Calculated properties

* Sc2TaN3 [Pnma], (010) surface: r²SCAN H adsorption energy (r2SCAN) -0.58 eV
* Mo$_{5}$Ti [C2/m]: r²SCAN H adsorption energy (r2SCAN) -0.98 eV
* Nb$_{5}$Se$_{2}$S$_{2}$(001) surface [C2/m]: r²SCAN H adsorption energy (r2SCAN) -0.17 eV, Cl adsorption energy (r2SCAN) -1.70 eV, r2SCAN adsorption energy of H relative to that of Cl 1.53 eV
* TaNi3 [P21/m]: r²SCAN H adsorption energy (r2SCAN) -0.78 eV, r2SCAN E$_{ad}$(OH) -1.376 eV, difference in adsorption energy (H minus OH) at the r2SCAN level 0.59 eV
* NbTa$_{4}$C$_{4}$(001) surface [I4/m]: r²SCAN H adsorption energy (r2SCAN) -0.50 eV, N adsorption energy (r2SCAN) -2.36 eV, r2SCAN adsorption energy of H relative to that of N 1.867 eV
* NiUB$_{4}$(111) surface [I4/mmm]: r²SCAN H adsorption energy (r2SCAN) -0.774 eV, r2SCAN E$_{ad}$(CO) -1.84 eV, difference in adsorption energy (H minus CO) at the r2SCAN level 1.07 eV
* Zr$_{3}$YN$_{4}$(021) surface [Cmmm], slab: large: r²SCAN H adsorption energy (r2SCAN) -0.35 eV, r2SCAN E$_{ad}$(OH) -1.744 eV, difference in adsorption energy (H minus OH) at the r2SCAN level 1.39 eV
* TaNb8 [I4/mmm], (110) surface: r²SCAN H adsorption energy (r2SCAN) -1.00 eV, Cl adsorption energy (r2SCAN) -2.67 eV, r2SCAN adsorption energy of H relative to that of Cl 1.67 eV
* TiAuAl [P63/mmc], (11-20) surface, slab: large: r²SCAN H adsorption energy (r2SCAN) -0.735 eV
* Zr3NbC2N2 [R-3m], (01-18) surface: r²SCAN H adsorption energy (r2SCAN) -0.19 eV, N adsorption energy (r2SCAN) -0.44 eV, r2SCAN adsorption energy of H relative to that of N 0.25 eV
* TaTl$_{3}$Te$_{4}$(110) surface [I-43m], slab: large: r²SCAN H adsorption energy (r2SCAN) 1.08 eV, r2SCAN E$_{ad}$(CO) -0.53 eV, difference in adsorption energy (H minus CO) at the r2SCAN level 1.60 eV
* InNi$_{4}$U(100) surface [F-43m]: r²SCAN H adsorption energy (r2SCAN) -0.55 eV, O adsorption energy (r2SCAN) -1.48 eV, r2SCAN adsorption energy of H relative to that of O 0.93 eV
* Zn$_{2}$Au$_{8}$Sb(10-14) surface [R-3c], slab: large: r²SCAN H adsorption energy (r2SCAN) -0.08 eV, r2SCAN E$_{ad}$(OOH) 3.577 eV, difference in adsorption energy (H minus OOH) at the r2SCAN level -3.66 eV
* Pd$_{2}$ThY(102) surface [Pmc2$_{1}$], slab: large: r²SCAN H adsorption energy (r2SCAN) -0.604 eV, r2SCAN E$_{ad}$(CO) -2.18 eV, difference in adsorption energy (H minus CO) at the r2SCAN level 1.57 eV
* Ir$_{2}$Ni(110) surface [Immm]: r²SCAN H adsorption energy (r2SCAN) -0.56 eV, O adsorption energy (r2SCAN) 0.52 eV, r2SCAN adsorption energy of H relative to that of O -1.08 eV
* Zr2Si [I4/mcm]: r²SCAN H adsorption energy (r2SCAN) -1.18 eV